Computed values

LAK gives tristrontium dibismuthide (Sr3Bi2) (R-3c, rhombohedral) (remark: doubtful: it includes the strain energy of another functional's geometry) a formation energy of -0.85 eV per atom.

Experimentally, AgGaTe2 (I-42d) has a formation enthalpy of -140.2 kJ/mol. PET-OMAD-S (machine-learned potential) predicts that silver gallium ditelluride (AgGaTe2) (F-43m, cubic) has a formation energy of -0.12 eV per atom.

MACE-MPA-0 (machine-learned potential) gives Pb3Hg2Se5 (R-3m) a formation energy of -0.36 eV per atom.

MACE-MPA-0 (machine-learned potential) predicts that Cs3TaO4 (I-42m) has a formation energy of -2.34 eV per atom.

PBEsol gives intermetallic NbNi2CoAl2 (Pmma, orthorhombic) a formation energy of -0.46 eV per atom.

PBEsol predicts that intermetallic ZrFeRhIn (F-43m, cubic) has a formation energy of -0.45 eV per atom.

vdW-DF-C09 predicts that intermetallic V2NbCu3 (P4/mmm, tetragonal) has a formation energy of 0.14 eV per atom.

MACE-MPA-0+D3(BJ) (machine-learned potential) predicts that BaSrBi4O8 (barium strontium bismuth oxide) (Cm, monoclinic) has a formation energy of -1.91 eV per atom.

r²SCAN gives TiSn3S4Te4 (C2) (remark: doubtful: it includes the strain energy of another functional's geometry) a formation energy of -0.47 eV per atom.

SevenNet-l3i5 (machine-learned potential) predicts that Ba2ScS4 (I4/mmm) has a formation energy of -1.84 eV per atom.

HSE06 predicts that intermetallic SrPtGa6 (P4/mmm, tetragonal) (remark: doubtful: it includes the strain energy of another functional's geometry) has a formation energy of -0.56 eV per atom.

SevenNet-0 (machine-learned potential) predicts that intermetallic Mg5MnPt6 (Immm, orthorhombic) (remark: not the ground state) has a formation energy of -0.76 eV per atom.

TPSS predicts that intermetallic Mg5Pd4Ni (P4/mmm, tetragonal) (remark: doubtful: it includes the strain energy of another functional's geometry) has a formation energy of -0.56 eV per atom.

r²SCAN+rVV10 predicts that enargite-type copper selenophosphate (remark: doubtful: it includes the strain energy of another functional's geometry) has a formation energy of -0.20 eV per atom.

PBEsol gives TiWCo5NiAl4 (Pmmm, orthorhombic) a formation energy of -0.44 eV per atom.

RPA@r²SCAN gives YMn2O6 (yttrium manganese oxide) (P-31m, trigonal) a formation energy of -2.29 eV per atom.

LAK predicts that Ga2Al2NP3 (P3m1, trigonal) has a formation energy of -0.55 eV per atom.

r²SCAN gives MgPb3S2Se2 (R3m) a formation energy of -0.85 eV per atom.

MACE-MPA-0 (machine-learned potential) predicts that PdPtNi2Si4 (P1) (P1 order with 33% unlike pairs) has a formation energy of -0.56 eV per atom.

r²SCAN predicts that InBiSe2 (indium bismuth selenide) (P4/mmm, tetragonal) has a formation energy of -0.36 eV per atom.

PBEsol gives intermetallic Rh2CoCuAl4 (R-3m, rhombohedral) a formation energy of -0.72 eV per atom.

r²SCAN gives MoSbF6 (P3, trigonal) (remark: not the ground state; doubtful: it includes the strain energy of another functional's geometry) a formation energy of -2.47 eV per atom.

LAK gives In2Hf2O7 (C2/m) (remark: doubtful: it includes the strain energy of another functional's geometry) a formation energy of -2.93 eV per atom.

r²SCAN predicts that Cu4CdHgCl8 (copper cadmium mercury chloride) (Amm2, orthorhombic) has a formation energy of -0.74 eV per atom.